A Fe(Al) center in wurtzite AlN (P6_3mc, No. 186) (charge 0, spin 5/2, about C3v symmetry, nucleus: N with 3 Al at 1.88 to 1.89 Å and 1 Fe at 1.95 Å, 1.95 Å from the atom with the most spin, mean of 3 alike) was studied in PBEsol on HSE06 geometries, where its isotropic ¹⁴N hyperfine coupling a equals 2.96 MHz, its axial ¹⁴N hyperfine coupling b (A∥ = a + 2b) equals 0.85 MHz, its quadrupole coupling eQVzz/h of ¹⁴N equals 0.34 MHz and its net spin on the atom (in its Voronoi cell) equals 0.213 electrons.
The (Mg(B)–Vac(N)) defect complex in hexagonal BN (at the measured lattice, charge -1, spin 1/2, about Cs symmetry, nucleus: N with 3 B at 1.47 Å and 1 Mg at 2.34 Å, 4.09 Å from the atom with the most spin) was studied in DD-PBE0 on HSE06 geometries, where its isotropic ¹⁴N hyperfine coupling a equals 3.74 MHz, its axial ¹⁴N hyperfine coupling b (A∥ = a + 2b) equals 0.57 MHz, its quadrupole coupling eQVzz/h of ¹⁴N equals 0.15 MHz and its net spin on the atom (in its Voronoi cell) equals 0.010 electrons.
A Pt(Ga) center in hexagonal GaN (charge +2, spin 1/2, about Cs symmetry, nucleus: N with 4 Ga at 1.92 to 1.96 Å, 4.91 Å from the atom with the most spin, mean of 2 alike) was studied in DD-PBE0 on HSE06 geometries, where its isotropic ¹⁴N hyperfine coupling a equals 3.44 MHz, its axial ¹⁴N hyperfine coupling b (A∥ = a + 2b) equals 1.37 MHz, its quadrupole coupling eQVzz/h of ¹⁴N equals 0.18 MHz and its net spin on the atom (in its Voronoi cell) equals 0.025 electrons.